Computed values

We ran TM on Rh_Co in inverse Heusler Fe2CoGe (substituted fraction x = 1/8) and found that its near-Fermi-level density of states (DOS, window half-width ≈ 0.4 eV) is 0.521 states/eV per atom, its spin polarization ratio near the Fermi energy is 16.60 %, its total magnetic moment per cell is 40.43 μB and its maximum site-projected spin moment is 2.674 μB.

When the (0 1 0) face of IrPdSi2 in Pmc21 (12.1 Å thick layer) is calculated with r2SCAN (remark: doubtful), the WF is 4.31 eV.